DFT results

N substituting for O (site 1 of 6) in KNaNb2O6 (Pm) (1 in 24) was studied in LC-ωPBE, where its computed widest gap near the Fermi level equals 7.701 eV, its computed gap between filled and empty levels equals 7.701 eV, its net spin moment of the cell equals 1 μB and its largest spin moment on one atom equals 0.566 μB.

Neutral H at an interstitial site in MnNiCl₆ (#162) (supercell size: 24 atoms) was studied in HSE06, where its computed widest gap near the Fermi level equals 1.507 eV, its computed gap between filled and empty levels equals 1.507 eV, its net spin moment of the cell equals 16 μB and its largest spin moment on one atom equals 3.846 μB.

Within M05, CdBiS₂Cl (#12) is found to have a computed widest gap near the Fermi level of 3.814 eV and a computed gap between filled and empty levels of 3.814 eV.

W₃MoS₇Se (#6) was studied in PBEsol, where its computed widest gap near the Fermi level equals 0.885 eV and its computed gap between filled and empty levels equals 0.885 eV.